Simulation summary

Rb2CaCeS4 (P2/m) by r2SCAN+rVV10 -> mean net atomic charge of Rb from Bader analysis 0.80 e, mean net atomic charge of Ca from Bader analysis 1.52 e, mean net atomic charge of Ce from Bader analysis 1.98 e, mean net atomic charge of S from Bader analysis -1.27 e